Computed values

CCSD(T)//ωB97X-D3(BJ) run on the gas-phase dissociative electron attachment e⁻ + SnFBr → SnF + Br⁻ (remark: not checked against measurements) finished: 0 K thermochemical threshold energy = 0.18 eV